Calculated properties

Crystal; System; Functional; Remark; log₁₀ of the equilibrium fractional surface coverage of the undissociated molecule at 250 °C, reactions excluded
methylated a-SiO₂ representing SiOCH, with surface densities of 2.8 nm⁻² for Si-CH₃ and 1.4 nm⁻² for OH; TaCl5 adsorbed, 1.45 nm² cell, gas at 10 Pa; transition-state theory on ωB97M-V//r2SCAN+rVV10; "not checked against measurements; one patch of a glass that a learned potential made; the slab may have a lower form"; -4.3
a-HfO₂ (6.7 OH/nm²); "(cyclopentadienyl)tris(dimethylamido)hafnium adsorbed on a full inhibitor layer of butanoic acid (bound by nPrCOOH + OH* → C4H7O2* + H2O; 5.0 per nm²), 1.19 nm² cell, gas at 10 Pa"; transition-state theory on optB88-vdW//r2SCAN+rVV10; "not checked against measurements; one patch of a glass that a learned potential made; with estimated vibrations"; -5.9